{"formula": "monoclinic HfO2", "sg": "P21/c", "case": "Sn on Hf's site next to Y on Hf's site, charge +1, spin 1, about C1 symmetry, nucleus: O with 1 Sn at 2.01 Å, 1 Hf at 2.10 Å, 1 O at 2.25 Å and 1 Y at 2.38 Å, 3.02 Å from the atom with the most spin", "xc": "HSE06 hybrid DFT", "isotropic ¹⁷O hyperfine coupling a [MHz]": -20.8, "axial ¹⁷O hyperfine coupling b (A∥ = a + 2b) [MHz]": -27.6, "quadrupole coupling eQVzz/h of ¹⁷O [MHz]": 6.18, "field-gradient asymmetry η": 0.74, "net spin on the atom (in its Voronoi cell) [electrons]": 0.347, "net s spin on the atom (in its PAW sphere) [electrons]": 0.008}
{"formula": "baddeleyite (ZrO2)", "case": "N at the O position paired with Y at the Zr position (NO–YZr), charge -1, spin 1/2, on the O site with 4 Zr at a mean 2.21 Å, about C1 symmetry, nucleus: O with 3 Zr at 2.13 to 2.24 Å and 1 Y at 2.29 Å, 2.81 Å from the atom with the most spin", "xc": "PBEsol on HSE06 geometries", "remark": "this charge is never the stable one", "isotropic ¹⁷O hyperfine coupling a [MHz]": -3.54, "axial ¹⁷O hyperfine coupling b (A∥ = a + 2b) [MHz]": -4.90, "quadrupole coupling eQVzz/h of ¹⁷O [MHz]": 1.08, "net spin on the atom (in its Voronoi cell) [electrons]": 0.029}
{"formula": "Cl transfer from adsorbed CpZrCl3 to adsorbed Al(CH3)2Cl, giving CpZrCl2* + Al(CH3)2Cl2*, on Al-terminated D0₂₃ ZrAl3(110)", "xc": "RPBE//rev-vdW-DF2", "remark": "this method puts whole depositions too far uphill", "reaction energy (each species adsorbed separately) [eV]": -0.51}
{"formula": "alpha-quartz SiO2", "sg": "P3221", "case": "F on O's site next to Mg on Si's site, in its lowest form at each charge", "xc": "HSE06 hybrid DFT", "remark": "its two charges lie on unlike sites or axes; not checked against measurements", "transition level above valence band (0/-1) [eV]": 1.93, "pressure coefficient of the transition level's height above the valence band (0/-1) [meV/GPa]": 9, "pressure coefficient of the transition level's depth below the conduction band (0/-1) [meV/GPa]": 96}
{"formula": "a-Al2O3 on monolayer MoS2", "case": "Al atom (bonded to 3 O at 1.68 to 1.92 Å and 1 F at 1.77 Å; bonded to the added F; 2.5 Å into the amorphous Al2O3 from the interface) at an O dangling bond (backed by two Al) with F in place of the O (charge 0; 2.0 Å into the amorphous Al2O3 from the interface) in a stack", "xc": "PBEsol ΔSCF on HSE06+D3(BJ) geometries", "remark": "atoms' shifts narrowly missed their lab check; one small model of the interface; the frozen core made Al's shifts 12% off in test molecules", "core-level Al 2p binding-energy shift (relative to the mean line inside the amorphous Al2O3 without the defect) [eV]": 0.39, "initial-state part of the Al 2p shift (relative to the mean line inside the amorphous Al2O3 without the defect) [eV]": 0.19, "final-state (screening) part of the Al 2p shift (relative to the mean line inside the amorphous Al2O3 without the defect) [eV]": 0.20}
{"formula": "gaseous Co(tBu-dad)", "case": "name: (1,4-di-tert-butyl-1,4-diazabutadiene)cobalt", "xc": "G0W0@ωB97X-D3(BJ)//ωB97X-D3(BJ)", "remark": "not checked against measurements; a ground state's spin is unsure", "binding energy of occupied level 7 (counted from the highest, with levels of like energy grouped) [eV]": 8.4, "binding energy of occupied level 8 (counted from the highest, with levels of like energy grouped) [eV]": 8.5, "binding energy of occupied level 9 (counted from the highest, with levels of like energy grouped) [eV]": 9.7, "binding energy of occupied level 10 (counted from the highest, with levels of like energy grouped) [eV]": 9.8, "binding energy of occupied level 11 (counted from the highest, with levels of like energy grouped) [eV]": 10.3, "binding energy of occupied level 12 (counted from the highest, with levels of like energy grouped) [eV]": 10.6}
{"formula": "fluorinated rutile SnO2(110) slab with 9.3 surface F per nm²", "case": "reaction Sn(NH3)* + NH3(g) → Sn(NH3)2* at a top Sn atom (originally bonded to 5 O and 1 F), surface unit cell of 1.29 nm²", "xc": "HSE06-D3(BJ)//r2SCAN+rVV10", "remark": "not checked against measurements; a state may be metastable; sensitive to the slab's thickness", "reaction energy of the ligand's uptake [eV]": 0.57}
{"formula": "amorphous In-Zn mixed oxide with a molar In-to-Zn ratio of 1:1", "case": "Zn atom (bonded to 4 O at 1.95 to 2.00 Å) (the higher in coupling of 2 such), non-defective cell, melt-quench realization 7", "xc": "HSE06 on r2SCAN geometries", "remark": "such values missed their lab check; a learned potential made the glass", "quadrupole coupling C_Q of ⁶⁷Zn [MHz]": 17.4}